When the etch step (*Ge)2(*SiF)GeF → the surface without it + GeF2(g) (GeF2 leaving, with its neighbour's F) on Si0.5Ge0.5(100)-(2×1), with one F on each dimer atom (cell area 1.22 nm²) is calculated with r²SCAN+rVV10 (remark: not checked against measurements; for the first to leave a perfect terrace; one random arrangement of the alloy), the ΔE_rxn before desorption of the products is 3.72 eV.
When the reaction C3H7Cl2Si* + H2 → C3H8Cl2Si + H* at a full inhibitor layer of trichloro(propyl)silane (bound by Si(nPr)Cl3 + H* → SiC3H7Cl2* + HCl; 2.6 per nm²) on amorphous Si3N4 with 4.3×10¹⁴ cm⁻² NH2 and 4.3×10¹⁴ cm⁻² NH (supercell area of 1.16 nm²) is calculated with ωB97M-V//r²SCAN+rVV10 (remark: r2SCAN+rVV10 missed its lab check on layers' densities and losses; its edge-sharing tetrahedra may be unusually reactive; one patch of a glass that a learned potential made; the slab has a lower form), the E(adsorbed products) − E(separated reactants) is 0.59 eV, the overall reaction energy, separated reactants to separated products is 1.33 eV and the gaseous product desorption energy is 0.74 eV.
We ran RPBE//r²SCAN+rVV10 on the reaction AlH3(NMe3) → AlH2(NMe3)* + H* (AlH3(NMe3) = trihydrido(trimethylamine)aluminium) on Ru (0001), bare (supercell area of 1.01 nm²) (remark: not checked against measurements) and found that its E(adsorbed products) − E(separated reactants) is -2.93 eV.
When the elementary step Rh(C2H5)(CO)2* → Rh(C2H4)(CO)2* + H* at the Al/Rh-terminated (110) surface of RhAl is calculated with RPBE//rev-vdW-DF2 (remark: this method puts whole depositions too far uphill), the reaction energy E_rxn, non-interacting separate adsorbates is -0.44 eV.